DFT results

Compound; Symmetry; Case; Functional; Remark; Result
zinc-blende GaAs; F-43m; C on As's site next to a vacancy of As, charge +2, atom: As with 4 Ga at 2.39 to 2.50 Å, 4.0 Å from the defect; PBEsol ΔSCF on r2SCAN geometries; "such values missed their lab check; one k-point can split like atoms by about 0.3 eV"; As 3d binding energy shift with respect to the pristine bulk 0.54 eV
As-terminated In₀.₅Ga₀.₅As(001)/Al₂O₃ heterostructure; -; "As atom (bonded to 1 Ga at 2.46 Å, 1 Al at 2.51 Å and 1 In at 2.69 Å; 0.0 Å from the defect's centre; 0.8 Å into the In0.5Ga0.5As from the interface) at an As dangling bond (backed by one Al, one Ga and one In) (charge -1; 0.8 Å into the In0.5Ga0.5As from the interface) in a stack"; HSE06 ΔSCF; "atoms' shifts narrowly missed their lab check; one small model of the interface; the alloy is an ordered stand-in"; As 3d CLS vs. the mean BE in the defect-free In₀.₅Ga₀.₅As interior -0.56 eV
alpha-quartz silica; -; As–S complex (As_Si–S_O), charge +1, atom: As with 3 O at 1.69 to 1.70 Å and 1 S at 2.10 Å, part of the defect; r2SCAN ΔSCF; such values missed their lab check; "As 3d core-level binding energy shift relative to substitutional As on the Si site in charge state +1 -0.72 eV; As 3d initial-state CLS vs. As_Si (q = +1) -0.49 eV; final-state contribution to the As 3d core-level shift relative to As on the Si site in charge state +1 -0.23 eV"
CuAu-I ordered InGaAs2; P-4m2; Sb on Ga's site, In and Ga in alternate (001) planes (the real alloy is mostly random), charge +2, atom: As with 1 Ga at 2.53 Å, 1 Sb at 2.63 Å and 2 In at 2.67 Å, 2.6 Å from the defect; HSE06 ΔSCF on r2SCAN geometries; "such values missed their lab check; one k-point can split like atoms by about 0.3 eV"; As 3d binding energy shift with respect to the pristine bulk 0.98 eV
cubic BAs; F-43m; As on B's site, charge 0, atom: As with 3 B at 2.05 Å and 1 As at 2.40 Å, bonded to the defect's own As; PBEsol ΔSCF on r2SCAN geometries; "such values missed their lab check; less sure, as charge may have moved towards the hole"; As 3d binding energy shift with respect to the pristine bulk 0.02 eV
rutile GeO2; P42/mnm; As on Ge's site, charge -1, atom: As with 6 O at 2.02 to 2.03 Å, part of the defect; r2SCAN ΔSCF; such values missed their lab check; "As 3d core-level binding energy shift relative to substitutional As on the Ge site in charge state +1 -2.97 eV; As 3d initial-state CLS vs. As_Ge (q = +1) -3.22 eV; final-state contribution to the As 3d core-level shift relative to As on the Ge site in charge state +1 0.25 eV"